{"compound": "theta-aluminum oxide", "system": "H interstitial complexed with N incorporated on the O sublattice, charge -1, spin 1/2, on the O site with 3 Al at a mean 1.83 Å, about Cs symmetry, nucleus: Al with 6 O at 1.78 to 2.03 Å, 4.69 Å from the atom with the most spin", "method": "r2SCAN on HSE06 geometries", "remark": "this charge is never the stable one; the isotropic part lacks core polarization", "isotropic component of the aluminum-27 hyperfine interaction [MHz]": 78.5, "²⁷Al dipolar hyperfine coupling b (A∥ = a_iso + 2b) [MHz]": 2.46}
{"compound": "w-aluminum nitride", "system": "H interstitial complexed with Zr incorporated on the Al sublattice, charge -1, spin 1/2, about Cs symmetry, nucleus: Al with 4 N at 1.83 to 1.91 Å, 5.31 Å from the atom with the most spin", "method": "HSE06", "remark": "the isotropic part lacks core polarization", "isotropic component of the aluminum-27 hyperfine interaction [MHz]": 19.0, "²⁷Al dipolar hyperfine coupling b (A∥ = a_iso + 2b) [MHz]": 0.93}